Simulation summary

compound & functional & E$_f$ [eV per atom] \\
\hline
orthorhombic gadolinium manganite & revPBE & -2.46 \\